Simulation summary

## hexagonal zirconium diboride (space group P6/mmm, hexagonal), Mg solute, Δμ$_i$ ≤ 0 and vacancy E$_f$ ≥ 0 as the only bounds on the rich limits, no limits from other compounds
optB86b-vdW on r2SCAN geometries results
remark: the same calculation in r2SCAN missed its lab check; may not be converged with the cell's size; this route is in doubt
equilibrium activation energy for diffusion by the Zr vacancy mechanism, relative to its most stable site (Zr-rich limit): 10.89 eV
activation energy for Zr-vacancy-mediated diffusion at equilibrium under B-rich conditions, referenced to the most stable site: 7.73 eV

## orthorhombic zirconium disilicide (space group Cmcm, orthorhombic), Hf solute, Δμ$_i$ ≤ 0 and vacancy E$_f$ ≥ 0 as the only bounds on the rich limits, no limits from other compounds
PBEsol on r2SCAN geometries results
remark: the same calculation in r2SCAN missed its lab check
equilibrium activation energy for diffusion by the Zr vacancy mechanism, relative to its most stable site (Zr-rich limit): 9.10 eV
activation energy for Zr-vacancy-mediated diffusion at equilibrium under Si-rich conditions, referenced to the most stable site: 6.79 eV